Simulation summary

Po2SO3 (space group Pn-3m) | DFT-PBEsol (remark: doubtful: the cell and its end members may not have kept one structure) | enthalpy of mixing ΔH_mix from the Fm-3m end members PoO2 and PoS2 365.5 meV atom⁻¹